Formula  Case  Method  Remark  Result
HF2⁻ attack on an In(OH)2(H2O)-AsH2 cluster representing InAs with In–As bond rupture in aqueous medium  with 3 extra explicit water molecules and 1 M etchant, route where the new group first attaches to the metal  ωB97M-V/SMD//B3LYP-D4  this method missed its lab check; includes the metal's uptake of water; the metal may hold too few waters  electronic energy of the third intermediate relative to the separated reactants (with the bond whole and a new group other than water on the metal) -56.8 kJ/mol; electronic energy of the fourth transition structure (breaking of the In–As bond) measured from the reactants at infinite separation -36.8 kJ mol⁻¹; ΔEel(separated reactants → product complex) -52.3 kJ mol⁻¹
Si nitride Si-N scission by H3PO4 (Si(NH2)3-NHSi(OH)3 cluster, aqueous phase)  3 additional explicit water molecules, 1 M etchant, associative mechanism  ωB97M-V/SMD//B3LYP-D4  this method missed its lab check  relative electronic energy of intermediate 3 (adduct, separated reactants as zero) -146.6 kJ mol⁻¹; electronic energy of the fourth transition structure (breaking of the Si–N bond) measured from the reactants at infinite separation -111.4 kJ mol⁻¹; ΔEel(separated reactants → product complex) -129.8 kJ mol⁻¹
aqueous Si–N hydrolysis of the Si(NHSiH3)(NH2)2-NHSiH3 cluster model of SiN_x with water as the attacking species  pure water, 3 explicit water molecules added, via the associative pathway  ωB97M-V/SMD//B3LYP-D4  this method missed its lab check  relative electronic energy of intermediate 3 (adduct, separated reactants as zero) -37.6 kJ mol⁻¹; electronic energy of the fourth transition structure (breaking of the Si–N bond) measured from the reactants at infinite separation -34.6 kJ mol⁻¹; ΔEel(separated reactants → product complex) -99.6 kJ mol⁻¹
aqueous-phase Ge–O bond cleavage by H2O in the Ge(OH)3-OSiH3 model cluster for the oxide of SiGe  pure water, 3 explicit water molecules added, via the associative pathway  ωB97M-V/SMD//B3LYP-D4  this method missed its lab check  relative electronic energy of intermediate 3 (adduct, separated reactants as zero) -15.3 kJ mol⁻¹; electronic energy of the fourth transition structure (breaking of the Ge–O bond) measured from the reactants at infinite separation -15.3 kJ mol⁻¹; ΔEel(separated reactants → product complex) -33.7 kJ mol⁻¹
aqueous cleavage of the Si-O bond of SiF-O at a corner of the cage Si4O6, whose other corners bear H (a cluster model of SiO2) by acid hydrolysis with H3O⁺  3 additional explicit water molecules, 1 M etchant, associative mechanism  ωB97M-V/SMD//B3LYP-D4  this method missed its lab check; probably too high, as the hydronium must stay beside the bond  relative electronic energy of intermediate 3 (adduct, separated reactants as zero) -22.7 kJ mol⁻¹; electronic energy of the fourth transition structure (breaking of the Si–O bond) measured from the reactants at infinite separation -12.1 kJ mol⁻¹; ΔEel(separated reactants → product complex) -93.0 kJ mol⁻¹
ethylenediamine-mediated aqueous Si–N bond hydrolysis in the Si(NH2)2(OH)-NHSiH3 cluster model of SiN_x  3 additional explicit water molecules, 1 M etchant, associative mechanism  ωB97M-V/SMD//B3LYP-D4  this method missed its lab check  relative electronic energy of intermediate 3 (adduct, separated reactants as zero) -48.8 kJ mol⁻¹; electronic energy of the fourth transition structure (breaking of the Si–N bond) measured from the reactants at infinite separation -36.4 kJ mol⁻¹; ΔEel(separated reactants → product complex) -81.7 kJ mol⁻¹
the aqueous cleavage of the Si-N bond of SiF3-N(SiH3)2 (a cluster model of silicon nitride) by water (helped by HF)  3 further explicit waters, etchant at 1 mol/L, associative path  ωB97M-V/SMD//B3LYP-D4  this method missed its lab check; a structure keeps a stray imaginary mode  relative electronic energy of intermediate 3 (adduct, separated reactants as zero) -109.1 kJ mol⁻¹
aqueous-phase Si-O bond scission by H3PO4 in the SiGe oxide model cluster SiF3-OGe(OH)3  3 additional explicit water molecules, 1 M etchant, associative mechanism  ωB97M-V/SMD//B3LYP-D4  this method missed its lab check  relative electronic energy of intermediate 3 (adduct, separated reactants as zero) -71.2 kJ mol⁻¹; ΔEel(TS4, H transfer) vs. separated reactants -51.0 kJ mol⁻¹; electronic energy of the fourth intermediate (an adduct) with respect to the isolated reactants -54.9 kJ mol⁻¹; electronic energy of the 5th TS (Si-O bond breaks) minus the sum of the electronic energies of the isolated reactants -40.6 kJ mol⁻¹; ΔEel(separated reactants → product complex) -59.2 kJ mol⁻¹